r²SCAN+rVV10 run on Sr₅Sn₂P₆ in Pbam, orthorhombic, 119Sn Mössbauer spectroscopy finished: isomer shift against CaSnO3 or SnO2 (Sn) = 1.58 mm/s, quadrupole splitting (Sn) = 0.62 mm/s, field gradient Vzz (Sn) = -7.36 ×10²¹ V/m², field gradient's asymmetry (Sn) = 0.23